crystal, system, functional, remark, result
amorphous Ga-Zn-O with Ga:Zn = 2:1, "Ga atom (bonded to 4 O; to 5 O without the defect; 3.47 Å from the defect) at interstitial H (charge +1; as a hydroxyl; nearest metals Zn at 2.4 Å, Zn at 2.5 Å, Ga at 2.6 Å, Zn at 2.7 Å and Ga at 3.0 Å)", DFT-r2SCAN, such values missed their lab check; a learned potential made the glass; includes a lasting rearrangement of the glass, C_Q(⁷¹Ga) -8.3 MHz; ηQ 0.67
amorphous Ga2O3, "Ga atom (bonded to 4 O; 3.45 Å from the defect) at an O vacancy with one H 3.0 Å away (charge -1; as H on metal; the missing O was bonded to 3 Ga; the metals nearest to the vacant site are Ga at 1.5 Å, Ga at 1.8 Å, Ga at 2.3 Å, Ga at 3.2 Å and Ga at 3.5 Å)", LAK on r2SCAN geometries, such values missed their lab check; a learned potential made the glass; metals trap two of the electrons, C_Q(⁷¹Ga) -23.6 MHz
amorphous In-Ga-O with In:Ga = 1:5, "Ga atom (bonded to 4 O; to 5 O without the defect; 3.10 Å from the defect) at interstitial H (charge -1; as a hydroxyl; nearest metals Ga at 2.3 Å, Ga at 2.6 Å, In at 2.7 Å, Ga at 2.8 Å and Ga at 3.1 Å)", HSE06 on r2SCAN geometries, "such values missed their lab check; a learned potential made the glass; metals trap two of the electrons, and in HSE06 such forms are almost never as stable as charge +1", C_Q(⁷¹Ga) 18.9 MHz
amorphous indium gallium zinc oxide with an atomic ratio of In:Ga:Zn = 1:4:1, "Ga atom (bonded to 5 O at 1.88 to 2.11 Å), defect-free, quenched sample 7", HSE06 on r2SCAN geometries, such values missed their lab check; a learned potential made the glass, C_Q(⁷¹Ga) -7.8 MHz